{"formula": "SiHCl3 on the Ni/Si-terminated (111) surface of NiSi at an initial PF3 coverage of 2.6 nm⁻²", "case": "1.16 nm² of surface per periodic cell", "xc": "rev-vdW-DF2", "maximum Cl-Si bond length within the adsorbate [Å]": 2.06, "silicon–hydrogen bond length in the adsorbate [Å]": 1.48}
{"formula": "bixbyite Y2O3", "case": "nearest-neighbor F_O–F_O pair, charge -1, spin 1/2, about C1 symmetry, nucleus: O with 4 Y at 2.22 to 2.28 Å, 3.97 Å from the atom with the most spin", "xc": "r2SCAN on HSE06 geometries", "local spin population from Voronoi analysis [electrons]": 0.063}
{"formula": "amorphous oxide of In and Ga in the atomic ratio 1:5", "case": "O atom (bonded to 3 Ga; 2.88 Å from the defect) at an O vacancy holding one H (charge +1; as H on metal; the missing O was bonded to 3 Ga; nearest metals Ga at 1.9 Å, Ga at 2.2 Å, Ga at 2.5 Å, Ga at 3.4 Å and Ga at 3.4 Å)", "xc": "r²SCAN", "remark": "such values missed their lab check; a learned potential made the glass; includes a lasting rearrangement of the glass", "NQCC C_Q for ¹⁷O [MHz]": 4.67, "EFG tensor asymmetry": 0.68}
{"formula": "Ir", "sg": "Fm-3m", "case": "cleavage through a sheet of Ge on Ir sites in the (111) plane, 3.91 Ge per nm² or 1 per 4 primitive cells of the plane, neutral cell, cut between atomic planes 2.22 Å apart", "xc": "r2SCAN+rVV10 on r2SCAN geometries", "remark": "the same calculation in r2SCAN missed its lab check", "segregation energy per Ge atom from the bulk to the relaxed fracture surface (negative for an embrittler) [eV]": -1.16, "relative change in relaxed cleavage energy compared with the pristine crystal [%]": -12.3}
{"formula": "amorphous La2Hf2O7 with one added Al atom", "case": "averaged over the lowest-energy site in each cell", "xc": "r2SCAN+rVV10 on r2SCAN geometries", "remark": "not checked against measurements; a learned potential made the glass; charge or spin leaves the guest in some cells; a charge between them is left out, as it didn't stay on the guest", "(+3/+1) thermodynamic transition level above the valence band edge [eV]": 3.55}
{"formula": "aqueous Si(OSiH3)(OH)2-OH + H3PO4 + H3O⁺ reaction (Si–O cleavage, SiO2 cluster model)", "case": "3 extra explicit H2O, [preassociated etchant] = 1 M, associative alternative to the lowest-energy path found", "xc": "LC-ωPBE-D3(BJ)/SMD//B3LYP-D4", "remark": "this method missed its lab check", "ΔG‡ at 25 °C (maximum rise in G from the reactants or any prior minimum) [kJ/mol]": 68.1}
{"formula": "initially bare tetragonal SrTiO3(001), TiO2-ended, after replacing 2.5 O per nm² by S", "case": "reaction O(surface) + H2S(g) → S(surface) + H2O(g), 1.21 nm² cell", "xc": "HSE06//r2SCAN+rVV10", "remark": "not checked against measurements; a rebuilt layer, which a real surface needn't reach", "mean ΔE_rxn from zero up to this coverage [eV]": -0.70, "mean energy change of the reaction on going from 0.8 nm⁻² to this coverage [eV]": -1.08}
{"formula": "amorphous In-Zn oxide (In:Zn = 2:1)", "case": "O atom (of a hydroxyl; neighbours Zn at 1.91 Å (which has 4 O), In at 2.30 Å (6 O); H at 0.976 Å; 0.98 Å from the defect) at interstitial H (charge +1; as a hydroxyl; nearest metals Zn at 2.4 Å, In at 2.6 Å, In at 2.8 Å, In at 2.9 Å and In at 3.0 Å), 1 eV broadening, energy scale calibrated to ZnO's measured peak", "xc": "r2SCAN with half a core hole", "remark": "not checked against measurements; a learned potential made the glass; the structure isn't a minimum in HSE06", "O K-edge XANES peak height (absolute cross section, peak 1 of 3) [Mb]": 0.94, "peak absorption cross section at the oxygen K edge (2nd peak out of 3) [Mb]": 1.07, "O K-edge XANES intensity at the top of peak 3 of 3 (as a cross section) [Mb]": 1.09}
{"formula": "amorphous In-Zn oxide (In:Zn = 1:2)", "case": "Zn atom (bonded to 4 O; 2.95 Å from the defect) at an O vacancy with one H 2.9 Å away (charge -1; as H on metal; the missing O was bonded to 4 Zn; the metals nearest to the vacant site are Zn at 1.5 Å, Zn at 1.6 Å, Zn at 1.8 Å, Zn at 2.3 Å and Zn at 3.2 Å)", "xc": "r²SCAN", "remark": "not checked against measurements; a learned potential made the glass; it may ionize in a larger cell; metals trap two of the electrons, and in HSE06 such forms are almost never as stable as charge +1; without the cell's charged background, about 0.2 eV higher per unit of positive charge; with the core hole its sign may differ", "initial-state contribution to the Zn 1s binding energy shift from the average over Zn atoms in the defect-free film [eV]": -0.38, "defect-induced initial-state shift in the Zn 1s binding energy of the same atom [eV]": -0.12}
{"formula": "B2H6 on rutile SnO2(110) with a fluorinated surface of 4.7 terminal and 4.7 bridging F per nm²", "case": "coverage 0.78 × 10¹⁴ cm⁻², molecular state", "xc": "r2SCAN+rVV10", "remark": "at best metastable, as a reacted form is lower in r2SCAN+rVV10", "Bader net charge on the adsorbed molecule or its fragments [e]": 0.03, "VL shift upon adsorption [eV]": -0.10}
{"formula": "clean (10-10) surface of wurtzite ZnO", "case": "O atom (in C4H10AlO; bonded to C and Al, and to Zn of the surface) of the adsorbed product of the step AlMe2(OiPr) → AlMe(OiPr)* + Me*, adsorbed at a surface density of 0.75 × 10¹⁴ per cm²", "xc": "r2SCAN on r2SCAN+rVV10 geometries", "remark": "the product may have lower forms", "net Bader charge of the oxygen atom in the ground state [e]": -1.34, "Q_Bader of O (final state, incl. core-hole charge) [e]": -0.79, "change in adsorbate Bader electron population from the ground state to the core-hole state (overestimates electron transfer)": 0.20}
{"formula": "Ti-site-substituted CaTiO3 in the perovskite structure (1 C per 8 f.u.)", "case": "cell and ions fully relaxed at 0 GPa, P1", "xc": "PBEsol", "remark": "not checked against measurements", "wavenumber of the lowest-lying optic mode at the Brillouin-zone centre (40-atom cell, no LO–TO splitting) [cm^-1]": 83, "maximum optical phonon frequency at Γ (40-atom cell, LO–TO splitting neglected) [cm^-1]": 1436}
{"formula": "alpha-quartz SiO2", "case": "nearest-neighbor Hf_Si–P_Si pair, charge 0, spin 1/2, about C1 symmetry, nucleus: O with 1 P at 1.58 Å and 1 Hf at 1.98 Å, 1.58 Å from the atom with the most spin", "xc": "r2SCAN on HSE06 geometries", "remark": "this charge is never the stable one; in a test radical the isotropic part was over 25% off the all-electron value", "isotropic hyperfine parameter a for ¹⁷O [MHz]": -13.1, "uniaxial hyperfine constant b of the oxygen-17 nucleus (A∥ = a + 2b) [MHz]": -3.11}
{"formula": "4H-SiC", "sg": "P63mc", "case": "Mg on Si's site next to Si on C's site, on the quasi-cubic site of C and the quasi-cubic site of Si, net spin 1 μB at charge +1 and 0 μB at charge 0, in a metastable form at charge +1", "xc": "r²SCAN", "remark": "one charge is never the lowest (negative U); from an extrapolated curve; such barriers missed their lab check, and real ones can be far lower", "classical barrier to hole trapping by the defect in charge state 0, from configuration-coordinate curves [eV]": 0.00}
{"formula": "Si vacancy near the SiO2/Si(111) interface", "case": "3.8 Å into the Si from interface 2, Si coordination 4", "xc": "TASK", "remark": "one site in one model; one charge is only metastable; a nearby site is lower; a lower state of another sort isn't counted; includes a wider rearrangement of the stack; the defect moves or rebonds away from this site; the same calculation in HSE06 missed its lab check", "thermodynamic transition level ε(+1/0) relative to the Si valence band maximum [eV]": -0.21}
{"formula": "Ru(0001) with no preadsorbed species", "case": "band of the antisymmetric C-H stretch of CH3 bonded to Si (2 modes per cell) at the reacting site before the step SiMe3* → SiMe2* + Me* (earlier: SiMe3(NMe2) dissociates at its bond to NMe2), cell covering 1.0 square nanometres", "xc": "r2SCAN+rVV10", "remark": "such values missed their lab check in r2SCAN+rVV10", "intensity-weighted mean harmonic frequency [cm^-1]": 3080, "anharmonic wavenumber ν̃_anh (Morse approximation) [cm^-1]": 2951, "harmonic vibrational frequency upon H-to-D isotopic substitution [cm^-1]": 2277}
{"formula": "amorphous GeO2 with one added Ir atom", "case": "charge state +1, EF at midgap, averaged over the lowest-energy site of each cell", "xc": "r2SCAN+rVV10 on r2SCAN geometries", "remark": "not checked against measurements; a learned potential made the glass", "solution energy referenced to bulk Ir [eV]": 2.80, "solution energy relative to an isolated Ir atom [eV]": -4.77}
{"formula": "bare (111)-oriented aluminum surface", "case": "Cl atom (bonded to Si, and to Al of the surface; one of 2 alike) of intact adsorbed SiHCl3, adsorbed at a surface density of 0.91 × 10¹⁴ per cm²", "xc": "RPBE ΔSCF on r2SCAN+rVV10 geometries", "remark": "its lab check passed, but had no case like this; partly dissociated, with a bond stretched by over 18%; at best metastable, as a reacted form is lower", "Cl 2p3/2 binding energy (referenced to the Fermi level, calibrated to one measured line) [eV]": 198.74}
{"formula": "Al2Ca", "sg": "Fd-3m", "case": "nearest-neighbor N_i–V_Ca pair", "xc": "PBEsol + defect scattering theory", "remark": "not checked against measurements; a host atom left its site as it relaxed", "Δρ0/c in the dilute limit [μΩ cm per at.%]": 20.2}
{"formula": "fluorinated anatase TiO2(001) with 4.7 terminal F per nm², after replacement of 1.6 O per nm² by 2 F each", "case": "simulation cell with a 1.28 nm² cross-section parallel to the surface", "xc": "r2SCAN+rVV10", "remark": "a rebuilt layer, which a real surface needn't reach", "number of back bonds broken in the simulation cell": 1}
{"formula": "SiCl4 adsorbed on Si-terminated IrSi(011) (axes b < a < c) with 7.6 Cl per nm² adsorbed beforehand", "case": "1.57 nm² of surface per periodic cell", "xc": "r2SCAN+rVV10//rev-vdW-DF2", "remark": "the same calculation in rev-vdW-DF2 missed its lab check on clean surfaces", "surface binding energy of the adsorbate, Eb (negative if bound) [eV]": -0.36, "change in adsorbate binding energy from the clean surface (positive = weakened, negative = strengthened) [eV]": 0.17}
{"formula": "the first intermediate in the aqueous cleavage of the Si-O bond of SiF3-OTi(OH)3 (a cluster model of a silicate of Ti) by OH⁻", "case": "3 further explicit waters, etchant at 1 mol/L, associative path; at this point: adduct", "xc": "B3LYP-D4/C-PCM", "length of the Si–O bond to the leaving group [Å]": 1.651}
{"formula": "NiSi2", "sg": "Fm-3m", "case": "W_Ni center, chemical-potential range limited by precipitation of the pure elements or by vacancies forming spontaneously, without other compounds as competing phases", "xc": "PBEsol on r2SCAN geometries", "remark": "not checked against measurements", "solution energy of W under Ni-rich conditions, relative to bulk W [eV]": 2.20, "solution energy of W under Si-rich conditions, relative to bulk W [eV]": 0.84}
{"formula": "reaction in water of the HF2⁻ anion with the silicon nitride model compound Si(NH2)3-NH2 to break the Si–N bond", "case": "2 additional explicit water molecules, 1 M etchant, associative mechanism", "xc": "r2SCAN-D4/SMD//B3LYP-D4", "remark": "this method missed its lab check; ωB97M-V's Si-N barriers are far below those from measured etch rates", "ΔG‡ at 25 °C (maximum rise in G from the reactants or any prior minimum) [kJ/mol]": 39.0, "log10 of the Eyring rate constant per bond (s⁻¹) at 25 °C and 1 M etchant": 6.0}